formula	case	theory	remark	length of the shortest hafnium–oxygen bond [angstrom]	length of the longest hafnium–oxygen bond [angstrom]	length of the Hf-S bond to the adsorbed species [angstrom]
pristine (001) facet of m-HfO$_{2}$	surface Hf atom (bonded to 5 O, and to S of the adsorbate; 0.8 Å below the adsorbate-free surface's top heavy atom) beside reacted EtSH (split into C2H5S (on Hf) and H (on O)), surface coverage 0.95 nm⁻²	r2SCAN+rVV10	the surface is metastable, as it has a lower form; other products may be lower	2.02	2.34	2.63